First-principles data

tetragonal CsRbPbCl₄ (I4mm) was studied in r2SCAN+rVV10, where its effective mass of holes in the a–b plane equals 0.26 m₀.